We ran r2SCAN on a Hf self-interstitial in monoclinic HfO2 (#14) (total magnetic moment 1 μB for q = +1 and 0 μB for q = 0, metastable configuration at q = +1) (remark: such energies were too low in their lab check) and found that its vertical emission energy if radiative (electron capture at charge +1) is 0.12 eV and its vertical photoionization energy (electron release from charge 0) is 1.46 eV.
We ran transition-state theory on r²SCAN+rVV10 on hexafluoroacetylacetone (enol) adsorbed on amorphous SiO2 with 4.1 OH per nm² (1.45 nm² cell) (remark: not checked against measurements; one patch of a glass that a learned potential made; the slab has a lower form) and found that its Arrhenius activation energy of molecular desorption (250 °C) is 0.80 eV, its log10 of the prefactor of molecular desorption in s⁻¹ (250 °C) is 18.2, its log10 of the rate constant of molecular desorption in s⁻¹ (150 °C) is 8.7, its log10 of the rate constant of molecular desorption in s⁻¹ (250 °C) is 10.5, its log10 of the rate constant of molecular desorption in s⁻¹ (350 °C) is 11.8 and its log10 of the rate constant of molecular desorption in s⁻¹ (450 °C) is 12.6.
We ran RPBE on rescaled r²SCAN geometries on an unsupported 0.59-nm-thick nanosheet with (101) faces, made of MoSi2 (#139) (6 atomic planes, both surfaces ending in Si 0.99 Å above the adjacent Mo plane as cut, ordered O overlayer adsorbed on the upper surface at a coverage of 7.4 atoms nm⁻²) and found that its density of states at the Fermi level (per atom of the conductor) is 0.826 states/(eV atom).
When a Si dangling bond (backed by two N and one O) with added SH near the interface of Si4O5N2 on Si(001) (a-Si4O5N2 side of interface 1, d = 1.9 Å) is calculated with r2SCAN (remark: one site in one model; the site was built around H, so may be tight; a lower structure may be missing; not checked against measurements), the passivation reaction energy (negative if exothermic) exchanging atoms with orthorhombic S8 and H2 molecules (Fermi level at mid-gap of Si) is -1.73 eV and the passivation reaction energy (negative if exothermic) from H2S, releasing 1/2 H2 (Fermi level at mid-gap of Si) is -1.45 eV.